Computed values

compound  symmetry  case  experimental value  method  remark  result
TiGeSi2O8  Immm, #71  +2% biaxial strain in the (100) plane, other dimensions held  -  PBEsol  -  harmonic mean of the directional hole effective masses 1.633 m_e; energy difference ΔE with respect to the unstrained lattice 10.93 meV/atom; average in-plane stress (tensile positive) 9.418 GPa
WMo  Imma, #74  -1.2% uniaxial strain along [010]  -  PBEsol  -  volume per atom 15.5 Å3/atom
IrMn  P4/mmm, #123  -3% uniaxial strain along [110]  -  LDA  doubtful  total magnetic moment per atom 0.33 μ_B/atom
RbGaO2  Fd-3m  -1% biaxial strain in the (001) plane  -  HSE06@PBE  -  calculated min. direct gap 4.292 eV
MgZnSe2  Cm, #8  +2.4% uniaxial strain along [001]  -  PBEsol  -  harmonic mean of the directional hole effective masses 0.350 m_e; energy difference ΔE with respect to the unstrained lattice 2.327 meV/atom; σ (uniaxial, tension positive) 1.340 GPa
RbCu4S3  P4/mmm, #123  -  -  PBE+D3  -  volume per atom 17.9 Å3/atom
WPN3  Amm2  -  -  PBEsol  -  largest W–ligand distance in the first coordination shell 2.014 Å
h-boron nitride  -  -2.25% biaxial strain in the (0001) plane, other dimensions held  -  r2SCAN  doubtful  harmonic mean of the directional hole effective masses 0.949 m_e
Ru4BiP  P4mm, #99  -  -  PET-OMat-S (machine-learned potential)  without LO-TO splitting  ω_max(Γ) 459 cm-1
PtSb  P63/mmc, #194  started as wurtzite  -  WC  doubtful: it includes the strain energy of another functional's geometry  energy difference ΔE with respect to the P63/mmc phase 270.4 meV/atom
t-selenium  -  -  bulk modulus 8.3 GPa (298 K)  revPBE+D3(BJ)  -  bulk modulus K 35 GPa
YSc2AlN4  C2/m  -1% biaxial strain in the (100) plane  -  PBE  -  cell length a 10.66 Å; unit-cell edge length b 3.167 Å; lattice constant c 5.535 Å; ρ 4.713 g/cm³; average nearest-neighbour interatomic distance 2.197 Å; shortest Y nearest-neighbour distance 2.322 Å
MnRhB2P2  Pm, #6  -  -  optB88-vdW  -  D(E) averaged from about 0.2 eV below to about 0.2 eV above E_F 0.384 states/eV per atom; spin polarization near the Fermi level 15.49 %; maximum spin magnetic moment on a single atom 1.621 μB
Hf2SnSiO8  P-1, #2  +1% biaxial strain in the (010) plane  -  HSE06@PBE  -  calculated bandgap 4.75 eV
Ga2AlP3  I-4m2, #119  -1.5% biaxial strain in the (001) plane  -  PBEsol  -  cell length a 3.797 Å; lattice constant c 16.56 Å; ρ 3.609 g/cm³; average nearest-neighbour interatomic distance 2.345 Å; shortest Ga nearest-neighbour distance 2.343 Å; largest Ga–ligand distance in the first coordination shell 2.346 Å
CsMnH3  Pm-3m, #221  -  -  r2SCAN  -  total magnetic moment per atom 0.00 μ_B/atom
PbAl2HfO6  R32  -  -  PBEsol  -  harmonic mean of the directional hole effective masses 1.242 m_e
Ag2MnV3O8  R3m, #160  -  -  PBE  not the ground state  volume per atom 11.9 Å3/atom
MnMoP2  P-6m2, #187  at 3 GPa  -  PBEsol  -  total magnetic moment per atom 0.00 μ_B/atom
Sb3NTe3  P-62m, #189  -  -  PBE  -  formation enthalpy 0.20 eV atom⁻¹
MoCuCo2  P4/mmm  -  -  PBEsol  -  volume per atom 11.5 Å3/atom
AlB3P4  P-43m, #215  -  -  B3PW91  -  calculated min. direct gap 2.283 eV
AlB3N3P  Cm, #8  -  -  PBE0@PBE  -  calculated min. direct gap 3.067 eV
BaReSbBi  I4/mmm, #139  -  -  PBEsol  -  formation enthalpy -0.01 eV atom⁻¹
CrSb  P63/mmc  on the lattice of CrAs  unstrained CrSb (B8_1 (NiAs type), P63/mmc): ordered moment 2.7 μB (for Cr, given as 2S, below Neel point, neutron diffraction)  PBEsol  -  spin polarization near the Fermi level 4.76 %; maximum spin magnetic moment on a single atom 1.901 μB
hcp Ag  P63/mmc  +1.5% biaxial strain in the (0001) plane  -  EAM (force field)  without LO-TO splitting  ω_max(Γ) 172 cm-1
VNbSi2  R-3m, #166  -  -  r2SCAN  -  D(E) averaged from about 0.2 eV below to about 0.2 eV above E_F 0.779 states/eV per atom; average Fermi velocity 4.080 10⁵ m/s
LiLa4AgO8  Cmmm, #65  -  -  LDA  -  electron effective mass 2.75 m_e
Li3Ag3Sn2  R3m, #160  -0.5% uniaxial strain along [1-100]  -  PBE  -  calculated bandgap 0.00 eV
Mo2ReS3Se3  -  2D form, -0.75% biaxial strain in its plane  -  LDA+SOC  doubtful: the average over energy may be far from the value at the Fermi level itself, and can even change the other way  D(E) averaged from about 0.2 eV below to about 0.2 eV above E_F 0.593 states/eV per atom
Sc2InAlO6  R3, #146  R3 order with 77% unlike pairs  -  SCAN  doubtful: it includes the strain energy of another functional's geometry  total energy with respect to the R3 configuration with 54% unlike-atom pairs 7.099 meV/atom
Ta3VB4  Pm, #6  -  -  PBEsol  doubtful: it includes the strain energy of another functional's geometry  formation enthalpy -0.84 eV atom⁻¹